DFT results

Calculations on W3GaC2 (#194) ((0001) biaxial strain, ε = -2.4%) with hybrid DFT (HSE06) yield an electronic density of states near the Fermi level (within about 0.4 eV) of 0.514 states/eV per atom.
With vdW-DF2, we obtain for Zr4Ta4SiGe3 (#6) an electronic density of states near the Fermi level (within about 0.4 eV) of 0.558 states/eV per atom.